DFT results

* Ba2Pd4AuSn3 (space group C222), Sb substituting for Sn (5-fold site), 1 in 9: r2SCAN meta-GGA substitution energy E_sub -0.4 eV